First-principles data

| Crystal | Theory | Remark | Bond dissociation energy at 0 K [eV] |
|---|---|---|---|
| the gas-phase dissociation Y(SH) → Y + SH | PBE0-D3(BJ)//ωB97X-D3(BJ) | not checked against measurements; an atom's spin-orbit lowering may be too small | 3.80 |